Task: estimate the DFT (PBEsol) result for Cd1 Mg2 O3 in P3m1.
Answer: formation energy -2.09 eV/atom

Task: estimate the DFT-LDA result for C3 Hf2 Ta1 in Immm (remark: doubtful: it includes the strain energy of another functional's geometry).
Answer: formation energy -0.96 eV/atom

Q: What does PBE+U give for Ba3Ta2VO9 in P-3m1?
A: The formation energy is -3.34 eV/atom.

Task: estimate the RPBE result for PbSnO3 in Amm2 (remark: doubtful: it includes the strain energy of another functional's geometry).
Answer: formation energy -1.20 eV/atom

Task: estimate the rev-vdW-DF2 result for HfTi2Ta3N6 in Pmm2 (remark: doubtful: it includes the strain energy of another functional's geometry).
Answer: formation energy -1.52 eV/atom

Task: estimate the DFT-LDA result for TiHfRu2N2 in P4mm.
Answer: formation energy -0.18 eV/atom

Task: estimate the PET-OMAD-S (machine-learned potential) result for MoZr2C2N in P3m1.
Answer: formation energy -0.88 eV/atom

Q: What does DFT (PBEsol) give for BaLaAg10 in Pmmm?
A: The formation energy is -0.04 eV/atom.

Q: What does DFT-LDA give for Ge7 Si4 Sn1 in P3m1 (remark: doubtful: it includes the strain energy of another functional's geometry)?
A: The formation energy is 0.07 eV/atom.

Q: What does LAK give for 3C-SiC in F-43m (remark: doubtful: it includes the strain energy of another functional's geometry)?
A: The formation energy is -0.30 eV/atom.
Experiment gives it a formation enthalpy of -65 kJ/mol (β, cubic, 298 K).

Task: estimate the DFT (PBEsol) result for O9 Ta2 Te2 in Fdd2.
Answer: formation energy -2.01 eV/atom

Q: What does optB88-vdW give for BaSi2 in Pnma (remark: doubtful: it includes the strain energy of another functional's geometry)?
A: The formation energy is -0.46 eV/atom.
In the lab, it shows a formation enthalpy of -36.6 kcal/mol (298 K).

Q: What does MACE-MPA-0 (machine-learned potential) give for Co1 Mn3 Ni4 in Cmmm (remark: doubtful: it relaxed to a cell whose proportions differ from the given one's by over 8%)?
A: The formation energy is -0.02 eV/atom.

Q: What does SevenNet-l3i5 (machine-learned potential) give for Pb3 Sn1 in R3m?
A: The formation energy is 0.18 eV/atom.

Q: What does r2SCAN+rVV10 give for TiSiC2 in P-4m2?
A: The formation energy is -0.18 eV/atom.

Q: What does vdW-DF-cx give for Ga6AlSb7 in R3m (remark: doubtful: it includes the strain energy of another functional's geometry)?
A: The formation energy is -0.13 eV/atom.